First-principles data

Cu2O5S (Fddd) by HSE06 → formation enthalpy -1.0 eV atom⁻¹; vs lab value: Cu2O5S (C2/m): formation enthalpy = -927.6 kJ/mol (298 K)
palmierite-type V2Pb3O8 by PBE → formation enthalpy -1.9 eV atom⁻¹; vs lab value: V2Pb3O8 (P21/c): formation enthalpy = -2374 kJ/mol, or -1.893 eV/atom (298 K)
Ti2CrO5 (Cmmm) by r2SCAN+U → formation enthalpy -2.9 eV atom⁻¹
Sn2AuCs3O3 (P-3m1) by vdW-DF3-opt2 → formation enthalpy -1.3 eV atom⁻¹
Mn2Th2Ge2C (C2/m) by r2SCAN → formation enthalpy -0.6 eV atom⁻¹
Cr3MnNa3O8 (R-3m) by r2SCAN+U → formation enthalpy -2.2 eV atom⁻¹
LiH4BO4 (P2) by r2SCAN+rVV10 → formation enthalpy -1.7 eV atom⁻¹; vs lab value: LiH4BO4 (Pbca): formation enthalpy = -1627.5 kJ/mol, or -1.6867 eV/atom
BeBa2P2 (Ibam) by r2SCAN+rVV10 → formation enthalpy -1.1 eV atom⁻¹